[r2SCAN ΔSCF on r2SCAN+rVV10 geometries] amorphous SiO2 with a surface Si-CH3 density of 4.1 nm⁻², C atom (in a molecule with no bond to the surface; bonded to 3 H and C; one of 3 alike) of intact adsorbed dicobalt hexacarbonyl tert-butylacetylene, adsorbate coverage of 0.69 per nm² (remark: not checked against measurements; one small patch, and a learned potential made the glass): core-level C 1s binding-energy shift (relative to C bonded to 3 H and C in gaseous CCTBA) = -1.10 eV, initial-state part of the C 1s shift (relative to C bonded to 3 H and C in gaseous CCTBA) = -0.51 eV, final-state (screening) part of the C 1s shift (relative to C bonded to 3 H and C in gaseous CCTBA) = -0.59 eV
[r2SCAN ΔSCF on r2SCAN+rVV10 geometries] (2×1)-reconstructed Si(100) surface with one Si–NH2 and one Si–H per dimer, all Si–NH2 on the same side of the row, C atom (in C9H24HfN3; bonded to 3 H and N; one of 3 alike) of the adsorbed product of the step N-H* + Hf(NEtMe)4 → N-Hf(NEtMe)3* + HNEtMe, adsorbate coverage of 0.85 per nm² (remark: not checked against measurements; the product may have lower forms): EB(C 1s) − EB(C 1s of C bonded to 3 H and one N in gaseous TEMAH) = -1.09 eV, initial-state C 1s CLS (ref. C bound to 3 H and N in TEMAH gas) = -0.10 eV, final-state term ΔE_final of the C 1s binding-energy shift from C with 3 H and one N as nearest neighbours in Hf(NEtMe)4 vapour = -0.99 eV
[RPBE ΔSCF on r2SCAN+rVV10 geometries] clean Ru(0001), C atom (in C10H9Ru; bonded to 2 C and Ru, and to Ru of the surface) of reacted RuCp2 (split into C10H9Ru (on Ru) and H (on Ru)), adsorbate coverage of 0.99 per nm² (remark: not checked against measurements; other products may be lower): C 1s core-level shift relative to C bonded to H, 2 C and Ru in gas-phase RuCp2 (adsorbate-free surface's work function added) = -0.90 eV
[HSE06 ΔSCF on r2SCAN+rVV10 geometries] pristine monoclinic HfO2(001), C atom (in C2H5S; bonded to 3 H and C) of reacted EtSH (split into C2H5S (on Hf) and H (on O)), adsorbate coverage of 0.95 per nm² (remark: not checked against measurements; the surface is metastable, as it has a lower form; other products may be lower): C 1s BE shift referenced to C with 3 H and one C as bonded neighbours in ethanethiol vapour = -0.70 eV